crystal & space group & system & functional & remark & result \\
\hline
gaseous Sb(NH2) & - & name: amidoantimony & ωB97M-V//ωB97X-D3(BJ) & not checked against measurements & E(neutral) − E(anion) at the anion's equilibrium geometry 0.99 eV \\
gas-phase ion-pair formation e⁻ + ReO(NMe2) → ReO⁻ + NMe2⁺ + e⁻ & - & - & r2SCAN-D4//ωB97X-D3(BJ) & not checked against measurements; a ground state's spin is unsure; the ion is taken intact, though it has a lower isomer & thermochemical threshold at 0 K 11.11 eV \\
amorphous HfO2 with 6.7 OH per nm² & - & reaction O-H* + HfCp(NMe2)3 → O-Hf(C5H5)(NMe2)2* + HNMe2 (HfCp(NMe2)3 = (cyclopentadienyl)tris(dimethylamido)hafnium) at a full inhibitor layer of (dimethylamino)trimethylsilane (bound by SiMe3(NMe2) + H* → SiC3H9* + C2H7N; 2.5 per nm²), less one molecule per cell,, 1.19 nm² cell, gas at 10 Pa & transition-state theory on HSE06-D3(BJ)//r2SCAN+rVV10 & not checked against measurements; one patch of a glass that a learned potential made; with estimated vibrations & Arrhenius parameter Ea for the rate constant from the adsorbed state at 250 °C 0.63 eV; decadic logarithm of the rate coefficient in s⁻¹ for reaction out of the adsorbed state at 250 °C 4.2; lg of the reactive collision probability at the surface at 250 °C -6.7 \\
an O vacancy holding two H in amorphous In-Ga-Zn oxide (In:Ga:Zn = 1:2:1) & - & - & DD-PBE0 & a learned potential made the glass; not checked against measurements & standard deviation across sites of the minimum single-step activation energy for 2 M–H → M–H + OH (M = metal, q = 0) 0.26 eV; site-to-site standard deviation of the lowest H hopping barrier, metal-to-metal hops, q = 0 0.43 eV \\
NH₂OH + SiF(OH)₂(OSiH₃) reaction yielding SiF(OH)₂(ONH₂) + SiH₃(OH) in water & - & un-ionized molecules at 1 M in pure water, without explicit solvation & ωB97M-V/C-PCM//B3LYP-D4 & checked against only a few measurements & ΔG at 25 °C 22.5 kJ mol⁻¹ \\
the gas-phase dissociation SiF4(PMe3) → SiF3(PMe3) + F & - & - & r2SCAN-D4//ωB97X-D3(BJ) & not checked against measurements & BDE(0 K) 6.40 eV \\
six-coordinate site of α-AlF₃(011̄2) & - & reaction Al* + 3 F* + 2 Hdmae(g) → Al vacancy + AlF(dmae)2(g) + 2 HF(g) (dmae = 2-dimethylaminoethoxide) at a top Al atom (originally bonded to 6 F), surface unit cell of 1.92 nm² & ωB97M-V//r2SCAN+rVV10 & r2SCAN+rVV10 missed its lab check on which materials etch & energy of the overall reaction per atom removed 4.43 eV \\
Nb4N3 & I4/mmm & Al migration by the interstitial mechanism & r2SCAN meta-GGA & - & QTAIM (Bader) net atomic charge of Al at the saddle point 0.69 e; Al magnetic moment at the saddle point 0.0 μB; saddle-point relaxation volume 21.8 Å³; minimum Al-Nb distance at the transition state 2.36 Å; minimum Al-N distance at the transition state 2.93 Å \\